Calculated properties

Task: estimate the r2SCAN result for CuRhF6 [P-31c].
Answer: basal-plane hole effective mass 5.3 m0 and effective hole mass along the crystallographic c axis 1.7 m0

Q: What does r²SCAN+rVV10 give for MnW2Se2S4 [Pc]?
A: The effective hole mass along the crystallographic c axis is 1.1 m0 and the m*h,b is 1.8 m0.

Task: estimate the r2SCAN result for AgV2O6H [C2/c].
Answer: hole effective mass along a direction 5° from [10−1] 4.0 m0, m*h,b 5.5 m0 and effective hole mass along a direction tilted 29° from the normal to the a–b plane 5.6 m0

Q: What does r2SCAN give for Na3LiBi2O6 [C2/m]?
A: The m*h,b is 2.2 m0, the effective mass of holes normal to the (100) plane is 4.9 m0 and the effective hole mass along the crystallographic c axis is 12 m0.